DFT results

| crystal | space group | case | method | remark | result | measured |
|---|---|---|---|---|---|---|
| Nb$_5$Se$_4$ | I4/m | ruthenium at the niobium position ($\mathrm{Ru_{Nb}}$) (7-fold site), 1 out of 15 | GGA-PBEsol | - | ΔE$_{sub}$ 1.5 eV | - |
| Hf5Ga2C3 | C2/m | B substituting for C (site 2 of 2), 1 in 9 | HSE06 | - | density of states N(E) averaged over approximately E$_F$ ± 0.4 eV 0.224 states/eV per atom | - |
| SrBeAsH | P4/nmm | neutral arsenic antisite on the beryllium site ($\mathrm{As_{Be}}$), 32-atom simulation cell, with respect to the elemental phases | r²SCAN | - | E$_{form}$ 3.5 eV | - |
| InGaSSe | P3m1 | sheet, 4 ML | PBEsol+D3(BJ) | - | directionally averaged hole effective mass (harmonic mean) 3.052 m0 | - |
| Ba$_4$ZnIn$_2$ | I4/mmm | magnesium at the zinc position ($\mathrm{Mg_{Zn}}$), 1 out of 4 | r²SCAN | - | lattice constant a 8.508 angstrom; unit-cell parameter c 8.293 angstrom; average bond length at the dopant site (8 nearest neighbors) 3.768 angstrom; ΔV$_{atom}$/V$_{atom}$ 1.232 % | - |
| La$_2$Sb | P4/nmm | neutral missing lanthanum atom ($\mathrm{V_{La}}$) (5-fold site), supercell of 24 atoms | TPSS | - | density of states N(E) averaged over approximately E$_F$ ± 0.4 eV 1.157 states/eV per atom | - |
| Ta$_5$W$_3$ | R32 | - | EAM (force field) | - | cell volume per atom 17 Å³/atom | - |
| Ca2MoN3 | P-1 | (100) surface, 9.8 Å film | r2SCAN+D3(BJ) | - | calculated energy gap 1.0 eV | - |
| KPdH | Cmcm | (100) surface, 8.2 Å film | HISS+SOC | - | calculated minimum direct band gap 1.753 eV | - |
| RhPd4Zn5 | P4/mmm | - | r²SCAN | - | lattice constant a 3.048 angstrom; unit-cell parameter c 14.82 angstrom; ρ$_{calc}$ 10.32 g/cm3; mean nearest-neighbour distance 2.601 angstrom; minimum interatomic distance 2.579 angstrom | - |
| RbMg4Sb3 | P4/mmm | neutral Sb vacancy (4-fold site), 32-atom cell | TASK | doubtful | calculated maximum gap around the Fermi energy 0.987 eV | - |
| copper(II) sulfate | P-42c | chlorine at the oxygen position ($\mathrm{Cl_{O}}$), 1 out of 16 | GGA-PBEsol | - | ΔE$_{sub}$ 0.7 eV | - |
| La$_2$NiAl$_4$Ge$_2$ | I4/mmm | calcium at the lanthanum position ($\mathrm{Ca_{La}}$), 1 out of 8 | optPBE-vdW | - | density of states N(E) averaged over approximately E$_F$ ± 0.4 eV 0.453 states/eV per atom | - |
| Co2Ge | Pnma | (100) surface, 9.9 Å film | HSE06 | - | calculated energy gap 0.0 eV | bulk Co2Ge (hexagonal, P63/mmc): band gap 0 eV (metallic, no gap) |
| LaRuAsO (100) | P4/nmm | d$_{slab}$ = 8.2 Å | r²SCAN | - | vacuum work function 3.6 eV | - |
| Ag$_2$GeS$_3$ | Cmc2$_1$ | indium at the germanium position ($\mathrm{In_{Ge}}$), 1 out of 6 | SevenNet-l3i5 (machine-learned potential) | - | ΔE$_{sub}$ -0.1 eV | - |
| SrIr4Ga2Ge4 | I-42m | (001) surface, 13.4 Å film | GGA-PBEsol | - | vacuum work function 4.8 eV | - |
| Cd$_5$HgS$_2$Se$_4$ | P3 | - | RS-DDH | - | calculated maximum gap around the Fermi energy 1.452 eV; calculated occupied-unoccupied gap 1.452 eV | - |
| Mg$_3$Cd$_3$Zn$_2$Se$_8$ | P-4 | neutral missing magnesium atom ($\mathrm{V_{Mg}}$) (site 2 of 2), supercell of 32 atoms | HSE06 | doubtful: a hybrid seldom loses a moment, so this one has probably kept a false state from its start | calculated maximum gap around the Fermi energy 2.170 eV; calculated occupied-unoccupied gap 0.000 eV; total spin moment per cell 0.000 μB; max. atomic spin moment m$_s$ 0.000 μB | - |
| Mo$_2$Sn$_2$SeS$_7$ | Pm | - | r2SCAN+rVV10 | - | ρ$_{calc}$ 4.808 g/cm3; mean nearest-neighbour distance 2.461 angstrom; lattice constant a 6.228 angstrom; unit-cell parameter b 3.392 angstrom; unit-cell parameter c 11.98 angstrom; β (conventional cell) 90.03 ° | - |
| SrPuO$_4$ | R-3m | nitrogen at the oxygen position ($\mathrm{N_{O}}$) (4-fold site), 1 out of 16 | MACE-MPA-0 (machine-learned potential) | - | ΔE$_{sub}$ 4.2 eV | - |
| CsGeSbBr$_6$ (11-20) | P312 | d$_{slab}$ = 7.2 Å | r²SCAN | - | calculated energy gap 3.1 eV | - |
| Ti$_2$Ta$_4$Nb (010) | P-1 | d$_{slab}$ = 6.1 Å | r²SCAN | - | density of states N(E) averaged over approximately E$_F$ ± 0.2 eV 1.210 states/eV per atom | - |
| GaAl$_2$As$_2$Sb | Imm2 | - | EV93 | - | electron effective mass 0.27 m0 | - |